DFT results

C on O's site with added H near the interface of amorphous Al2O3 on amorphous InGa3Zn2O8, 1.0 Å into the amorphous InGa3Zn2O8 from interface 1 | TASK (remark: one site in one model; a metastable level in HSE06; the glass itself may hold the carrier; the passivant doesn't stay bonded at the defect; a nearby site is lower; a lower state of another sort isn't counted; includes a wider rearrangement of the stack; an unsure charge correction; the same calculation in HSE06 missed its lab check) | +4/+3 trap level above the valence band edge of amorphous InGa3Zn2O8 2.55 eV